SevenNet-0 (machine-learned potential) run on beta-tungstia [#60], at 3 gigapascals finished: wavenumber of the lowest-lying optical phonon at the Brillouin zone centre (negative if imaginary) = -57.22 cm⁻¹
DFT-LDA run on Ca3NBi [#194] finished: ΔE_f = -1.21 eV per atom
PET-MAD-S 1.6 (machine-learned potential) run on LaGeAl3 [#107] finished: volume = 20.5 A^3/atom
DFT (PBEsol) run on tetragonal strontium hafnium oxide, +1.5% equibiaxial strain in (110) (remark: doubtful: two programs disagree under PBEsol) finished: static dielectric constant κ = 44.5 [experimental value: unstrained SrHfO3 (Pnma): static permittivity = 28 (single crystal)]
r2SCAN meta-GGA run on AlVCl6 [#148] finished: ΔE_f = -1.59 eV per atom
DFT (PBEsol) run on CuRhS2 [R-3m] finished: volume = 17.7 A^3/atom
PET-OMat-S (machine-learned potential) run on GaAl3BAs5 [#160] finished: wavenumber of the lowest-lying optical phonon at the Brillouin zone centre (negative if imaginary) = 47.26 cm⁻¹
DFT (PBEsol) run on Ta2Zr2Ru [#139] finished: calculated electronic band gap = 0.00 eV
WC run on La2AgAl7 [#115] finished: calculated electronic band gap = 0.00 eV
r2SCAN+SOC run on Hf2Zr4Ga3N3 [#1] finished: volume = 15.9 A^3/atom
r2SCAN+rVV10 run on AlNbO4 (aluminum orthoniobate) [#109] finished: volume = 10.3 A^3/atom
HSE06 hybrid DFT run on Co2NiGe2 [#160], uniaxially strained by -1.6% along [11-20] finished: calculated electronic band gap = 0.00 eV